DFT results

We ran r²SCAN on an O atom (bonded to 1 In, 1 Ga and 2 Zn; 3.39 Å from the defect) at an O vacancy holding one H (charge +1; as H on metal; the missing O was bonded to 2 In and 2 Zn; nearest metals Zn at 1.8 Å, Zn at 1.9 Å, In at 2.2 Å, In at 2.6 Å and Ga at 3.4 Å) in amorphous In-Ga-Zn oxide (In:Ga:Zn = 2:1:2) (remark: not checked against measurements; a learned potential made the glass; without the cell's charged background, about 0.2 eV higher per unit of positive charge; with the core hole its sign may differ) and found that its initial-state ΔBE(O 1s) vs. the O mean in the defect-free film is 0.19 eV and its O 1s BE shift (initial state only, same atom, defective minus pristine) is 0.06 eV. We ran r²SCAN+rVV10 on a free-standing wurtzite (P6_3mc) ZnO(0001) slab with 2 cation layers ((2×2) surface cell of 36 Å², F⁻ added to the positive face and H⁺ to the negative face, 2 of each) (remark: not checked against measurements) and found that its interlayer spacing between cation layers 1 and 2 (numbered from the positively polarized surface) is 2.598 Å. When the Ir interstitial (Irᵢ) in gallium(III) nitride (total magnetic moment 0 μB for q = +1 and 1 μB for q = 0) is calculated with r²SCAN (remark: a lower electronic state was found; such values missed their lab check), the emission FWHM at 0 K for hole capture in charge state 0 is 0.29 eV. We ran r²SCAN+rVV10 on the reaction OH* + EtSH → SEt* + H2O (surface group's replacement) on SiO₂(101) surface (α-cristobalite) bearing 4.9 OH/nm² as single silanols (in-plane supercell area 1.63 nm²) (remark: not checked against measurements) and found that its adsorption energy before reaction (negative if bound) is -0.64 eV, its reaction energy with both reactants and products at infinite separation is 0.42 eV, its reaction energy at the most stable site found, from separated reactants to separated products is 0.35 eV, its reaction energy from separated reactants to adsorbed products, before desorption is -0.14 eV and its E_des of the gaseous product is 0.56 eV. When a C atom (in C9H24N3Zr; bonded to 3 H and N; one of 3 alike) of the adsorbed product of the step O-H* + Zr(NEtMe)4 → O-Zr(NEtMe)3* + HNEtMe on hydroxylated monoclinic ZrO2(-111), with 4.5 bridging OH per nm² (coverage 0.75 per nm²) is calculated with r²SCAN ΔSCF on r²SCAN+rVV10 geometries (remark: its lab check passed, but had no case like this; the product may have lower forms), the C 1s XPS peak position on a binding-energy scale zeroed at the adsorbate-free surface's vacuum level and calibrated with one measured line is 289.93 eV. We ran ωB97M-V/SMD//B3LYP-D4 on the aqueous cleavage of the Si-C bond of Si(NH2)3-CH2SiH3 (a cluster model of SiCN) by acid hydrolysis with H3O⁺ (3 further explicit waters, etchant at 1 mol/L, associative path) (remark: this method missed its lab check) and found that its electronic energy ΔE of the prereaction complex referenced to the free reactants is -94.5 kJ/mol, its electronic energy of the first transition structure (Si–O formation accompanied by 2 H transfers) measured from the reactants at infinite separation is -35.8 kJ/mol, its electronic energy of intermediate 1 (adduct) referenced to the infinitely separated reactants is -174.2 kJ/mol, its electronic energy of the second transition state relative to the separated reactants (Si-O forms and 2 H transfers) is -90.7 kJ/mol, its ΔE_el(separated reactants → adduct IM2) is -183.2 kJ/mol and its electronic energy of the third transition state (Si–C bond breaking with hydrogen transfer) with respect to the isolated reactants is -29.5 kJ/mol. We ran ωB97M-V//ωB97X-D3(BJ) on the gas-phase reaction Hf(CH3)2Cp2 + C6H5OH → Hf(OC6H5)(CH3)Cp2 + CH4 (second reactant: a molecular model of a phenolic hydroxyl; surface modeled: an oxidised carbon mask, or a resist) and found that its Eckart tunneling correction factor for the highest transition state at 100 °C is 1.4, its Eckart tunneling correction factor for the highest transition state at 200 °C is 1.2, its Eckart tunneling correction factor for the highest transition state at 300 °C is 1.2 and its Eckart tunneling correction factor for the highest transition state at 400 °C is 1.1. We ran harmonic transition-state theory on RPBE//rev-vdW-DF2 on the reaction Ti(N(CH3)2)2* → Ti(N(CH3)2)* + N(CH3)2* on N/Ti-terminated TiN(100) and found that its base-10 logarithm of the forward reaction rate constant in s⁻¹ at 200 °C is -9.2, its base-10 logarithm of the forward reaction rate constant in s⁻¹ at 300 °C is -5.4, its base-10 logarithm of the forward reaction rate constant in s⁻¹ at 400 °C is -2.7 and its log10 of the reverse reaction rate per site in s⁻¹ at unit coverages and 300 °C is 6.6.